1. θ-Al2O3 (space group C2/m), +2% biaxial strain in the (001) plane: r2SCAN E_strain 9.970 meV per atom, avg. in-plane stress (+ = tension) 8.413 GPa
2. Zr4P2Se3S (space group Pm), -2.25% uniaxial strain along [100]: HSE06+D3(BJ) E_strain 5.205 meV per atom, uniaxial stress σ (positive in tension) -3.594 GPa
3. tetragonal MgAl2GeN4 (space group #121), biaxial ε_∥ = +3%, (100) plane: AM05 E_strain 14.13 meV per atom, avg. in-plane stress (+ = tension) 6.509 GPa
4. Ba4SiGeS4Se4 (space group Pm), +0.75% uniaxial strain along [010]: r2SCAN E_strain 0.266 meV per atom, uniaxial stress σ (positive in tension) 0.372 GPa
5. GeBi4Te7 (space group P-3m1), +3% shear strain between [1-100] and [0001]: r2SCAN+rVV10 E_strain 2.319 meV per atom, stress in shear 0.760 GPa
6. B20 cobalt monosilicide, uniaxial strain ε = -1.5% along [111]: r2SCAN E_strain 2.632 meV per atom, uniaxial stress σ (positive in tension) -5.395 GPa
7. orthorhombic GaAlAsSb (space group #26), biaxial ε_∥ = +1%, (100) plane: LDA E_strain 2.142 meV per atom, avg. in-plane stress (+ = tension) 1.335 GPa
8. rhombohedral Cd2SSe (space group #160), biaxial ε_∥ = +3%, (0001) plane: Stillinger-Weber (force field) E_strain 17.55 meV per atom, avg. in-plane stress (+ = tension) 3.436 GPa
9. monoclinic MgCd2HgS4 (space group #6), uniaxial strain ε = -2.4% along [001]: r2SCAN E_strain 2.106 meV per atom, uniaxial stress σ (positive in tension) -1.102 GPa
10. monoclinic SrCaGe2Se4 (space group #10), ε_biax = +2.4% in the (001) plane, all other strains zero: WC E_strain 10.66 meV per atom, avg. in-plane stress (+ = tension) 2.701 GPa
11. tetragonal CdZn3Te4 (space group #115), biaxial ε_∥ = -1.6%, (001) plane: PBEsol E_strain 2.846 meV per atom, avg. in-plane stress (+ = tension) -0.988 GPa
12. monoclinic CsAuSe3 (space group #15), sheared by +3.6% between the [001] and [010] axes: PBEsol E_strain 0.549 meV per atom, stress in shear 0.163 GPa
13. Hf2ZrIr6Pt3 (space group C2/m), +0.75% biaxial strain in the (001) plane: PET-OMat-S (machine-learned potential) E_strain 2.998 meV per atom, avg. in-plane stress (+ = tension) 4.006 GPa
14. orthorhombic BaLaAgS3 (space group #63), uniaxial strain ε = +3% along [001]: r2SCAN+SOC E_strain 5.071 meV per atom, uniaxial stress σ (positive in tension) 1.996 GPa
15. monoclinic MgAg2Al2 (space group #12), biaxial ε_∥ = +1.2%, (001) plane: PET-MAD-S 1.6 (machine-learned potential) E_strain 2.288 meV per atom, avg. in-plane stress (+ = tension) 1.735 GPa
16. AlB4N5 (space group Imm2), -1% biaxial strain in the (001) plane: PBEsol E_strain 2.992 meV per atom, avg. in-plane stress (+ = tension) -6.956 GPa
17. rhombohedral CdHgSeTe (space group #160), ε_biax = +3% in the (0001) plane, all other strains zero: PBEsol E_strain 17.21 meV per atom, avg. in-plane stress (+ = tension) 2.731 GPa
18. rhombohedral Al2NP (space group #160), biaxial ε_∥ = -1.2%, (0001) plane: r2SCAN+rVV10 E_strain 3.716 meV per atom, avg. in-plane stress (+ = tension) -3.294 GPa
19. orthorhombic Al3N2P (space group #44), biaxial ε_∥ = -0.8%, (001) plane: PBEsol E_strain 0.992 meV per atom, avg. in-plane stress (+ = tension) -1.462 GPa
20. hexagonal Rb2NaP (space group #194), biaxial ε_∥ = +0.75%, (0001) plane: PET-OMAD-S (machine-learned potential) E_strain 0.373 meV per atom, avg. in-plane stress (+ = tension) 0.238 GPa
21. YSeO3F (space group P21/m), +1.5% uniaxial strain along [100], other dimensions held: PBEsol E_strain 1.805 meV per atom, uniaxial stress σ (positive in tension) 2.276 GPa
22. Cd4S3Te (space group Cm), -1.5% uniaxial strain along [100]: r2SCAN E_strain 0.834 meV per atom, uniaxial stress σ (positive in tension) -0.636 GPa
23. trigonal GaB2P3 (space group #156), biaxial ε_∥ = +0.8%, (0001) plane: PET-MAD-S 1.6 (machine-learned potential) E_strain 1.612 meV per atom, avg. in-plane stress (+ = tension) 2.205 GPa
24. tetragonal Sr4ZnIn (space group #123), uniaxial strain ε = -1.2% along [001]: SevenNet-0 (machine-learned potential) E_strain 0.396 meV per atom, uniaxial stress σ (positive in tension) -0.268 GPa